At the SCAN+rVV10 level, tetragonal InO$_4$V (I4$_1$/a) shows a harmonic mean of the directional hole effective masses of 1.877 m0.

According to HSE, Cs2UO4 (Cmmm) (+3% uniaxial strain along [100], other dimensions held) has a calculated bandgap energy of 3.93 eV.

According to GGA-PBEsol, Al5PtNi2 (I4/mmm) has a formation energy per atom of -0.58 eV atom⁻¹.

According to MEAM (force field), hexagonal CuNi$_5$ (P-6m2) has a cell volume per atom of 11.1 A^3/atom.

According to GGA-PBEsol, rhombohedral CoFe$_2$Mn$_3$Ni$_2$ (R3m) (remark: doubtful) has a cell volume per atom of 10.3 A^3/atom.

According to HSE, rhombohedral Mn$_2$S$_3$ (R-3c) (at 1.5 GPa) has a largest atomic spin magnetic moment of 3.435 μ_B.

According to SevenNet-0 (machine-learned potential), monoclinic CoCuO$_7$P$_2$ (C2) has a lowest Γ-point phonon frequency excluding acoustic modes (imaginary reported as negative) of 50.51 cm^-1.

According to rVV10, orthorhombic CdO$_2$Sn (Pmm2) (at 8 GPa) has a calculated bandgap energy of 0.34 eV.